Simulation summary

formula	space group	case	theory	remark	result
Hf<sub>2</sub>ZrCoCu<sub>2</sub>Al<sub>3</sub> (010)	Amm2	film 11.1 angstroms in thickness	HSE12s	-	theoretical bandgap energy 0.00 eV
ordered YSe<sub>0.75</sub>S<sub>0.25</sub>	Pm-3m	La at the Y position (LaY) (next to 6 Se), substituted fraction x = 1/16	optB88-vdW	doubtful: it includes the strain energy of another functional's geometry	substitutional energy -0.06 eV
TiV<sub>5</sub>	Cmmm	-	PBEsol	-	average DOS within approximately ±0.2 eV of the Fermi level 1.717 states/eV per atom; Hill-averaged shear modulus G<sub>H</sub> 33.39 GPa; E<sub>VRH</sub> 94.23 GPa; ν<sub>VRH</sub> 0.411; polycrystalline P-wave velocity 5.968 km s⁻¹; S-wave velocity of the polycrystalline material 2.321 km s⁻¹
Pt<sub>4</sub>Ni<sub>2</sub>GeSi<sub>2</sub>	Pm	In at the Si position (InSi) (site 2 of 2), substituted fraction x = 1/8	PBEsol	-	substitutional energy 2.05 eV
HfBi<sub>2</sub>	P4/nmm	-	r²SCAN	-	V/N 27.1 Å³ per atom
Pt2NiCuAl6	P3m1	neutral Al vacancy (next to 3 Cu and 3 Pt), 30-atom cell, from the pure elements	HSE06	doubtful: it includes the strain energy of another functional's geometry	E<sub>f</sub> 1.83 eV
Mn<sub>2</sub>Co<sub>3</sub>Ge (10-10)	P-3m1	film 3.5 angstroms in thickness	PBEsol+DMFT	-	maximum dynamically screened moment of a d shell in the paramagnetic state 3.950 μB; maximum instantaneous local moment of a d shell 4.030 μB
Y<sub>3</sub>FeAg	-	(010)-oriented film, around 8 Å in thickness, indices relative to the ordered structure's axes, outermost Ag exchanged for Au	optPBE-vdW	-	theoretical bandgap energy 0.00 eV